Formula & Symmetry & Method & ΔEf [eV atom⁻¹] \\
\hline
Al2CO & P-6m2 & DFT (PBEsol) & -1.25 \\